Simulation summary

Formula	Case	Theory	Remark	Result
amorphous SiO2 surface bearing 4.1 OH per square nanometer	etch step (*O)SiF3 + COF2(g) → *OCOF + SiF4(g) (COF2 breaking the last Si-O back bond; once the site has reacted with 2 HF), four-coordinate Si site, Si-F = 1.56/1.57/1.57 Å and Si-O = 1.60 Å in the initial state, 1.60 Å bond dissociates, 1.45 nm² periodic cell	HSE06-D3(BJ)//r2SCAN+rVV10	not checked against measurements; a better way to the gas may need less; one patch of a glass that a learned potential made; one site of one small amorphous model; the surface is metastable, as it has a lower form	desorption energy of the gaseous product 0.28 eV
β-Si3N4(0001), surface coverage 6.0 NH2 nm⁻² and 6.0 NH nm⁻²	reaction N-H* + Ir(acac)3 → N-Ir(acac)2* + Hacac (first ligand exchange), in-plane supercell area 1.50 nm²	r2SCAN+rVV10	not checked against measurements	desorption energy of the gaseous product 0.91 eV
hydroxylated monoclinic HfO2(-111) with 2.3 terminal and 2.3 bridging OH/nm²	reaction O-H* + Hf(NMe2)4 → O-Hf(NMe2)3* + HNMe2 (first ligand exchange), in-plane supercell area 1.31 nm²	HSE06-D3(BJ)//r2SCAN+rVV10	not checked against measurements; includes a rearrangement after desorption	desorption energy of the gaseous product -0.21 eV
Cl-covered Si(001)-2×1, strained by −3.0% in its plane	reaction GeH4(g) + Cl* → H* + GeH3Cl(g) (exchange with a surface group; the two bonds swap partners) at a surface Si atom, 2.22 nm² cell	r2SCAN+rVV10	not checked against measurements; includes a rearrangement after desorption	desorption energy of the gaseous product -0.25 eV
GaN(000-1) with adsorbed H	reaction Mg(C5H5)2(g) + H* → MgC5H5* + C5H6(g) (exchange with a surface group; the molecule's C atom bonds to the surface group's H atom, and the rest of the molecule stays on the surface) at a surface N atom, θ(H) = 3/4, in-plane cell area 1.05 nm²	r2SCAN+rVV10	not checked against measurements; includes a rearrangement after desorption	desorption energy of the gaseous product -0.29 eV
otherwise H-covered Al0.25Ga0.75N(0001)	reaction NH3(g) + CH3* → NH2* + CH4(g) (exchange with a surface group; the molecule's H atom bonds to the surface group's C atom, and the rest of the molecule stays on the surface) at a surface Ga atom, H on three top atoms in four, a neighbouring Ga bears H, 1.04 nm² cell	ωB97M-V//r2SCAN+rVV10	not checked against measurements; includes a rearrangement after desorption; one random arrangement of the alloy	desorption energy of the gaseous product -0.04 eV
bare r-TiO2(110) (r = rutile)	etch step *Ti + *OH + HCl(g) → *Ti-Cl + H2O(g) (HCl turning OH into H2O; once the site has reacted with 1 HCl), 1.15 nm² slab cell	r2SCAN+rVV10	not checked against measurements; a better way to the gas may need less; sensitive to the slab's thickness	desorption energy of the gaseous product 1.94 eV
Ru(0001) with 1.0 Cl per nm² on its terrace	etch step *RuCl3 + *Cl → RuCl4(g) (the Ru is an adatom, and takes Cl from the terrace), 1.01 nm² cell	RPBE//r2SCAN+rVV10	not checked against measurements; a structure isn't fully relaxed; the open-shell product is less sure	desorption energy of the gaseous product (from its lowest adsorbed form found) 3.98 eV
otherwise clean Si(001)-2×1 in which one C atom sits in the nearest like top site that has no bond to the site	reaction H* + H* → H2(g) (recombinative desorption) at neighbouring atoms of two dimers in one row (Si-H and Si-H), in-plane supercell area 2.36 nm²	RPBE//r2SCAN+rVV10	not checked against measurements; a bare dimer is flat rather than buckled in some state; a state with two lone dangling bonds may have a lower, spin-polarized form; includes a rearrangement after desorption	desorption energy of the gaseous product -0.45 eV
hydroxylated α-Al2O3(0001) with 15.3 bridging OH/nm²	reaction O-H* + Ru(EtCp)(dmpd) → O-Ru(EtCp)* + Hdmpd (first ligand exchange; dmpd = 2,4-dimethylpentadienyl), in-plane supercell area 1.37 nm²	RPBE//r2SCAN+rVV10	not checked against measurements; includes a rearrangement after desorption	desorption energy of the gaseous product -1.81 eV
Re(0001) with 3.8×10¹⁴ cm⁻² F adsorbed on the terrace	etch step *ReF2 + *F → ReF3(g) (the Re is an adatom, and takes F from the terrace), 1.05 nm² slab cell	RPBE//r2SCAN+rVV10	not checked against measurements; a structure isn't fully relaxed; the open-shell product is less sure	desorption energy of the gaseous product 3.60 eV
otherwise clean Si(001)-2×1 in which one As atom sits in the nearest like top site that has no bond to the site	reaction H* + H* → H2(g) (recombinative desorption) at neighbouring atoms of two dimers in one row (Si-H and Si-H), in-plane supercell area 2.36 nm²	rev-vdW-DF2//r2SCAN+rVV10	not checked against measurements; a bare dimer is flat rather than buckled in some state; includes a rearrangement after desorption	desorption energy of the gaseous product -0.38 eV